GaNaSe2 (space group I-42d); MACE-MPA-0 (machine-learned potential); VRH shear modulus G: 8.25 GPa; isotropic Young's modulus in the Voigt–Reuss–Hill (VRH) scheme: 22.55 GPa; second-order elastic constant C11: 60.74 GPa; second-order elastic constant C12: 21.95 GPa; second-order elastic constant C13: 24.62 GPa; second-order elastic constant C33: 23.98 GPa